Formula, Space group, Case, Functional, Remark, Result
GaAlAs2, Imm2, -, r²SCAN+D3(BJ), -, V/N 18 Å³ per atom
rhombohedral Pd2AgCuIn, R3m, "Bi-for-Ag substitution, 1 in every 7 substituted", HISS, -, N(E) within ~0.4 eV of EF 0.282 states/eV per atom
orthorhombic MgHg2SSe2, Cmc21, "(010) surface plane, 3.6 Å thin film", HSE12s, -, calculated energy gap 2.4 eV
tetragonal YAuBi2, P4/mmm, "neutral Au on the Y site, 32-atom simulation cell, with respect to the elemental phases", vdW-DF-cx, doubtful: it includes the strain energy of another functional's geometry, formation enthalpy 2.9 eV
PtNi3, C2/m, "(010) surface, 3.9 Å film", PBEsol+SOC, -, work function Φ 4.8 eV
FeGeOS, P212121, -, HISS, -, net spin moment 0.5 μ_B/atom
tetragonal Mn2AlSi, I4/mmm, "(100) surface plane, 5.6 Å thin film", HSE06, -, calculated energy gap 0.0 eV
tetragonal CrFe2Al, P4/mmm, "neutral Al vacancy, 32-atom simulation cell, with respect to the elemental phases", r²SCAN+rVV10, "doubtful: the cells may be in different spin or electronic states, so their differences needn't come from the stated change", formation enthalpy 2.4 eV
FeCoPtNi, Pmmm, -, r²SCAN+rVV10, -, N(E) within ~0.4 eV of EF 0.550 states/eV per atom; spin polarization near EF -46.65 %; largest on-site spin moment 3.130 Bohr magnetons
trigonal Zr10ZnCdPb6, P-31m, -, r²SCAN, -, V/N 22 Å³ per atom
orthorhombic ordered K0.5Na0.5C, Pnma, -, HSE06, doubtful, electron effective mass 1.28 m_e
Mo9Pt2Ag, P2/m, -, r²SCAN, -, N(E) within ~0.4 eV of EF 0.745 states/eV per atom
orthorhombic TaNbCoSi2, Imm2, -, HSE06, -, calculated energy gap 0.0 eV
tetragonal SrMgAgSn2, I-4m2, "(100) surface plane, 6.9 Å thin film", BEEF-vdW, -, work function Φ 3.8 eV
orthorhombic ordered Sn0.25Si0.75O2, Immm, -, PBEsol, -, formation energy -2.4 eV atom⁻¹
tetragonal Mg2CdZn2Te5, I-4m2, "Bi-for-Mg substitution, 1 in every 6 substituted", optB86b-vdW, -, net spin magnetization integrated over the cell 1 Bohr magnetons; largest on-site spin moment 0.366 Bohr magnetons
rhombohedral Ni6ZnAl8, R-3, "neutral Ni on the Al site (6-fold site), supercell of 60 atoms", HISS, -, N(E) within ~0.4 eV of EF 0.270 states/eV per atom
orthorhombic Sc2SiSe, Cmcm, "(010) surface plane, 10.4 Å thin film", r²SCAN, -, N(E) within ~0.2 eV of EF 0.433 states/eV per atom
trigonal GdAl2Si2, P-3m1, "Ca-for-Gd substitution, 1 in every 6 substituted", HSE06, -, substitution energy E_sub 0.5 eV
hexagonal Hf2Cr3Ir, P63/mmc, "Ti-for-Hf substitution, Ti doping level: 8.33%", PBEsol, -, N(E) within ~0.4 eV of EF 0.940 states/eV per atom
LuPtP, P-6m2, "(11-20) surface, 8.1 Å film", r²SCAN, -, work function Φ 4.1 eV
cubic MoCoSi, F-43m, "(110) surface plane, 3.9 Å thin film", PBEsol, -, N(E) within ~0.2 eV of EF 1.211 states/eV per atom; spin polarization near EF -1.64 %; largest on-site spin moment 0.055 Bohr magnetons
Zr6InAl, Pm-3, "Ga substituting for Al, 1 in 4", r²SCAN, -, substitution energy E_sub -0.2 eV
rhombohedral IrRh2In4, R-3m, "(10-11) surface plane, 7.7 Å thin film", MACE-MPA-0 (machine-learned potential), -, γ_surf 1.1 J m-2